Q: What does r²SCAN give for a V(Se)^{0} center (next to 2 Bi, 3 In and 1 La) in BiIn2LaSe4 (P2/m) (32-atom host supercell)?
A: The mean radial displacement of the defect's first coordination shell (positive outward) is -0.060 Å and the largest host-atom relaxation distance is 0.464 Å.

Q: What does GGA-PBEsol give for a V(Ni)^{0} center (site 1 of 5) in Ni14MoGe (P4/mmm) (32-atom host supercell)?
A: The mean radial displacement of the defect's first coordination shell (positive outward) is -0.028 Å and the largest host-atom relaxation distance is 0.047 Å.

Q: What does HSE give for a Te(Cd)^{0} center (site 5 of 6) in HgCd6Te7 (R3m) (42-atom host supercell)?
A: The mean radial displacement of the defect's first coordination shell (positive outward) is 0.176 Å and the largest host-atom relaxation distance is 0.363 Å.

Task: estimate the r²SCAN result for a neutral Si-on-Ge antisite (site 2 of 2) in SnSi4C3Ge2 (P3m1) (30-atom cell).
Answer: mean radial displacement of the defect's first coordination shell (positive outward) -0.029 Å and largest host-atom relaxation distance 0.030 Å

Q: What does r²SCAN give for a V(Ga)^{0} center in GaAg2Ba4 (R-3m) (28-atom host supercell)?
A: The mean radial displacement of the defect's first coordination shell (positive outward) is 0.075 Å and the largest host-atom relaxation distance is 0.082 Å.

Q: What does r²SCAN give for a neutral In vacancy (site 1 of 5) in In5GaAs3Sb3 (Cm) (36-atom cell)?
A: The mean radial displacement of the defect's first coordination shell (positive outward) is -0.339 Å and the largest host-atom relaxation distance is 0.507 Å.

Task: estimate the r²SCAN result for a P(N)^{0} center (site 3 of 4) in CaP2N4 (Cc) (28-atom host supercell).
Answer: mean radial displacement of the defect's first coordination shell (positive outward) 0.095 Å and largest host-atom relaxation distance 0.582 Å

Q: What does r²SCAN give for an Ir(Y)^{0} center in GaIr3Y2 (R-3m) (48-atom host supercell)?
A: The mean radial displacement of the defect's first coordination shell (positive outward) is -0.066 Å and the largest host-atom relaxation distance is 0.323 Å.

Q: What does r²SCAN give for a Si(Ge)^{0} center (6-fold site) in Ni3ZrGe2Si2 (Pm) (32-atom host supercell)?
A: The mean radial displacement of the defect's first coordination shell (positive outward) is -0.061 Å and the largest host-atom relaxation distance is 0.937 Å.

Task: estimate the r²SCAN result for a neutral Ag vacancy (site 1 of 2) in MnAu12Ag3 (P4/mmm) (32-atom cell).
Answer: mean radial displacement of the defect's first coordination shell (positive outward) -0.046 Å and largest host-atom relaxation distance 0.073 Å

Q: What does r²SCAN give for a neutral Ag vacancy in Au9Ag2Sn (P4/mmm) (24-atom cell)?
A: The mean radial displacement of the defect's first coordination shell (positive outward) is -0.048 Å and the largest host-atom relaxation distance is 0.076 Å.

Task: estimate the r²SCAN result for a Nb(Ta)^{0} center in NbTaHf (P3m1) (27-atom host supercell).
Answer: mean radial displacement of the defect's first coordination shell (positive outward) 0.003 Å and largest host-atom relaxation distance 0.018 Å

Task: estimate the r2SCAN+D3(BJ) result for a V(At)^{0} center (1-fold site) in HfAt4 (P-1) (30-atom host supercell).
Answer: mean radial displacement of the defect's first coordination shell (positive outward) 0.746 Å and largest host-atom relaxation distance 0.796 Å

Q: What does r²SCAN give for an Al(Zn)^{0} center in AlZnTi2 (P4/mmm) (32-atom host supercell)?
A: The mean radial displacement of the defect's first coordination shell (positive outward) is 0.004 Å and the largest host-atom relaxation distance is 0.015 Å.

Q: What does r²SCAN give for a Cu(Al)^{0} center (site 1 of 4) in Al8Cu3Co3 (P-1) (28-atom host supercell)?
A: The mean radial displacement of the defect's first coordination shell (positive outward) is -0.021 Å and the largest host-atom relaxation distance is 0.114 Å.

Task: estimate the r²SCAN result for a V(Ir)^{0} center (site 3 of 3) in ZnIr4Ca2Ge3 (P-4m2) (30-atom host supercell).
Answer: mean radial displacement of the defect's first coordination shell (positive outward) -0.086 Å and largest host-atom relaxation distance 0.258 Å

Q: What does r²SCAN give for an Ag(In)^{0} center in InCuAgPd2 (R3m) (35-atom host supercell)?
A: The mean radial displacement of the defect's first coordination shell (positive outward) is 0.004 Å and the largest host-atom relaxation distance is 0.166 Å.

Q: What does HSE give for a Hg(Cd)^{0} center (site 3 of 5) in ZnHg2Cd5S8 (P1) (32-atom host supercell)?
A: The mean radial displacement of the defect's first coordination shell (positive outward) is 0.014 Å and the largest host-atom relaxation distance is 0.024 Å.

Task: estimate the r²SCAN result for a neutral V vacancy in Nb2VMo (F-43m) (32-atom cell).
Answer: mean radial displacement of the defect's first coordination shell (positive outward) -0.062 Å and largest host-atom relaxation distance 0.136 Å

Task: estimate the r²SCAN result for a V(P)^{0} center (6-fold site) in Ru6ZrP4 (P-6m2) (33-atom host supercell).
Answer: mean radial displacement of the defect's first coordination shell (positive outward) -0.043 Å and largest host-atom relaxation distance 0.179 Å

Q: What does r²SCAN give for a Mg(Zn)^{0} center (site 3 of 3) in ZnMgSe2 (Cm) (24-atom host supercell)?
A: The mean radial displacement of the defect's first coordination shell (positive outward) is 0.076 Å and the largest host-atom relaxation distance is 0.093 Å.

Task: estimate the r²SCAN result for a V(La)^{0} center (7-fold site) in Pt3La3Ge (P-1) (28-atom host supercell).
Answer: mean radial displacement of the defect's first coordination shell (positive outward) 0.120 Å and largest host-atom relaxation distance 0.471 Å

Q: What does r²SCAN give for a Ge(Pt)^{0} center (next to 12 Pt) in Pt7Ge (Fm-3m) (32-atom host supercell)?
A: The mean radial displacement of the defect's first coordination shell (positive outward) is -0.029 Å and the largest host-atom relaxation distance is 0.029 Å.

Task: estimate the r²SCAN result for a V(Nb)^{0} center (site 1 of 5) in InMoNb14 (P4/mmm) (32-atom host supercell).
Answer: mean radial displacement of the defect's first coordination shell (positive outward) -0.073 Å and largest host-atom relaxation distance 0.073 Å

Task: estimate the r²SCAN result for a V(Zr)^{0} center (site 2 of 2) in CrTi2Zr2N5 (R3m) (40-atom host supercell).
Answer: mean radial displacement of the defect's first coordination shell (positive outward) 0.072 Å and largest host-atom relaxation distance 0.093 Å

Q: What does r2SCAN+rVV10 give for a neutral Re-on-Se antisite (next to 3 Mo) in Mo3ReS4Se4 (Imm2) (24-atom cell)?
A: The mean radial displacement of the defect's first coordination shell (positive outward) is -0.140 Å and the largest host-atom relaxation distance is 0.322 Å.

Q: What does r²SCAN give for a Co(Ni)^{0} center (site 3 of 3) in Ni7Co (P-6m2) (24-atom host supercell)?
A: The mean radial displacement of the defect's first coordination shell (positive outward) is -0.006 Å and the largest host-atom relaxation distance is 0.019 Å.

Task: estimate the r²SCAN result for a V(Ag)^{0} center in AgRu4MoNb2 (P4/mmm) (32-atom host supercell) (remark: doubtful: a label or description may not fit the structure that was computed).
Answer: mean radial displacement of the defect's first coordination shell (positive outward) -0.071 Å

Task: estimate the r²SCAN result for a neutral La-on-Hg antisite in LaHg2Tl (Fm-3m) (32-atom cell).
Answer: mean radial displacement of the defect's first coordination shell (positive outward) 0.145 Å and largest host-atom relaxation distance 0.223 Å

Task: estimate the r²SCAN result for a V(Ag)^{0} center (next to 6 Ag, 6 Ca and 2 Sr) in Ag6Ca5Sr (P2/m) (24-atom host supercell).
Answer: mean radial displacement of the defect's first coordination shell (positive outward) 0.012 Å and largest host-atom relaxation distance 0.093 Å

Q: What does GGA-PBEsol give for a V(N)^{0} center in chalcopyrite ZnGeN2 (32-atom host supercell)?
A: The mean radial displacement of the defect's first coordination shell (positive outward) is -0.033 Å and the largest host-atom relaxation distance is 0.122 Å.

Task: estimate the r²SCAN result for a V(Se)^{0} center (next to 3 Cd and 1 Mg) in Cd3Mg2SSe4 (Imm2) (30-atom host supercell).
Answer: mean radial displacement of the defect's first coordination shell (positive outward) -0.325 Å and largest host-atom relaxation distance 0.637 Å